Simulation summary

| Formula | Case | Method | Remark | Result |
|---|---|---|---|---|
| clean Si-Co-Si trilayer-terminated CoSi<sub>2</sub>(111) | surface Co atom (bonded to H and 7 Si; 0.5 Å below the adsorbate-free surface's top heavy atom) beside reacted SiH3(NEt2) (split into C4H12NSi (on Co and Si) and H (on Co and Si)), adsorbed at a surface density of 0.91 × 10¹⁴ per cm² | RPBE ΔSCF on r2SCAN+rVV10 geometries | its lab check passed, but had no case like this; other products may be lower | Co 2p3/2 chemical shift referenced to the substrate's own Co 2p3/2 line -0.09 eV |
| clean Co(0001) surface | surface Co atom (bonded to 9 Co, and to Si and Cl of the adsorbate; 0.2 Å above the adsorbate-free surface's top heavy atom; one of 3 alike) beside reacted Si2Cl6 (split into Cl3Si2 (on Co) and 3 × Cl (on Co)), adsorbed at a surface density of 1.19 × 10¹⁴ per cm² | r2SCAN ΔSCF on r2SCAN+rVV10 geometries | its lab check passed, but had no case like this; other products may be lower; about the mean of a spin-split line | Co 2p3/2 chemical shift referenced to the substrate's own Co 2p3/2 line -0.16 eV; initial-state part of BE(Co 2p3/2) − BE(substrate Co 2p3/2) -0.20 eV; final-state contribution to the Co 2p3/2 core-level shift relative to the substrate peak 0.04 eV |